Computed values

## CrAu3 (I4/mmm)
r²SCAN results
largest sphere-integrated spin magnetisation: 3.83 μB